Computed values

We ran r²SCAN on the (10-10) surface of SnGe (space group P63mc) (11.2 Å film, hydrogen-capped) and found that its VBM depth below vacuum is 4.5 eV. We ran r2SCAN+D3(BJ) on a 2D form of monoclinic SnGeS4 (space group P2/m, no. 10) (2-layer) and found that its VBM depth below vacuum is 6.8 eV. We ran BLYP on the (11-20) surface plane of rhombohedral AlInCdO4 (space group R3m, no. 160) (slab thickness = 8.3 Å) and found that its VBM depth below vacuum is 5.7 eV. We ran r²SCAN on a 2D form of AlN (aluminum nitride) and found that its VBM depth below vacuum is 5.6 eV. We ran LDA on the (010) surface plane of orthorhombic Al2GaP2As (space group Imm2, no. 44) (slab thickness = 7.8 Å) and found that its VBM depth below vacuum is 5.6 eV. We ran GGA-PBE on the (11-20) surface plane of trigonal Pb3C2Ge (space group P3m1, no. 156) (slab thickness = 4.0 Å) and found that its VBM depth below vacuum is 4.6 eV. We ran HSE06@PBE on the (110) surface plane of orthorhombic GeSi3 (space group Pmma, no. 51) (hydrogen-terminated film, 4.1 Å thick) and found that its VBM depth below vacuum is 6.2 eV. We ran GGA-PBE on the (010) surface of GaAl3As4 (space group Cm) (9.9 Å film) and found that its VBM depth below vacuum is 5.4 eV.